Formula	Symmetry	System	Theory	Result
TaWCo6 intermetallic	Pmm2, orthorhombic	-2% (001) biaxial strain	hybrid DFT (HSE06)	theoretical energy gap 0.0 eV
AgCu2AlTe4	I-42m	-	hybrid DFT (HSE06)	average DOS within approximately ±0.2 eV of the Fermi level 0.547 states/eV per atom